Calculated properties

r2SCAN gives NbBO4 (I4_1/amd) a shear elastic modulus of 158 GPa and an E of 399 GPa.
r2SCAN gives SrCa2(PO4)2 (R-3m) a shear elastic modulus of 46 GPa and an E of 120 GPa.